r2SCAN+rVV10 predicts that the reaction tBuCOOH → C5H9O2* + H* (by C-H scission; tBuCOOH = pivalic acid) on clean molybdenum (110) surface (1.12 nm² of surface per supercell) has a Bader charge on the reacting Mo atom in the transition state of 0.25 e, a Bader charge on the reacting C atom in the transition state of -0.25 e and a Bader charge on the reacting H atom in the transition state of -0.24 e. r2SCAN+rVV10 predicts that the reaction O-H* + MoO2Cl2 → O-MoO2Cl* + HCl at a full inhibitor layer of tris(dimethylamino)(methyl)silane (bound by SiMe(NMe2)3 + H* → SiC5H15N2* + C2H7N; 1.4 per nm²) on a-SiO2 (4.1 OH/nm²) (1.45 nm² of surface per supercell) (remark: one patch of a glass that a learned potential made; the slab has a lower form) has a Bader charge on the reacting Mo atom in the transition state of 2.54 e and a Bader charge on the reacting Cl atom in the transition state of -0.63 e. r2SCAN+rVV10 predicts that the reaction MoCl5 → MoCl4* + Cl* at a full inhibitor layer of bis(dimethylamino)dimethylsilane (bound by SiMe2(NMe2)2 → SiC4H12N* + C2H6N*; 1.3 per nm²) on bare W(110) (1.48 nm² cell) (remark: an unconfirmed saddle; the inhibitors move aside, over an unknown barrier) has a Bader charge on the reacting Mo atom in the transition state of 0.97 e and a Bader charge on the reacting Cl atom in the transition state of -0.65 e.